Simulation summary

Li2IrPd [R-3m, #166] / DFT-r2SCAN / formation energy: -0.32 eV/atom